Calculated properties

DFT-PBE gives the (001) surface of MnP-type NiSi (space group Pnma) (14.1 Å film) an E_vac − E_F of 4.49 eV. Experiment gives NiSi (Pnma) a work function of 4.82 eV. PBE+D3(BJ) predicts that a 2D sheet of MoSeTe (space group R3m) (5 monolayers) (remark: doubtful) has an E_vac − E_F of 3.39 eV. DFT (LDA) gives a 2D sheet of hafnium ditelluride (HfTe₂) (space group P-3m1) (4 monolayers) an E_vac − E_F of 5.02 eV. DFT-PBE gives a (001)-oriented CoIrGe₂ surface (space group P2₁) (4.8 Å thick film) an E_vac − E_F of 4.65 eV.